We ran CCSD(T)//PBE0-D3(BJ) on the gas-phase reaction Rh(iPr-amd)(C2H4)2 + NH3 → Rh(NH2)(C2H4)2 + HiPr-amd (iPr-amd: N,N'-diisopropylacetamidinato) (remark: not checked against measurements) and found that its reaction enthalpy ΔHr at T = 298 K is 136.2 kJ/mol.

When the gas-phase reaction Ge(OtBu)4 + HF → GeF(OtBu)3 + tBuOH is calculated with r²SCAN-D4//PBE0-D3(BJ) (remark: not checked against measurements), the reaction enthalpy ΔHr at T = 298 K is -27.3 kJ/mol.